DFT results

With SCAN, we obtain for CaHF [Pmc21] (remark: doubtful: it includes the strain energy of another functional's geometry) a mixing energy relative to CaF2 and CaH2 in the Pnma structure of 23.12 meV/atom.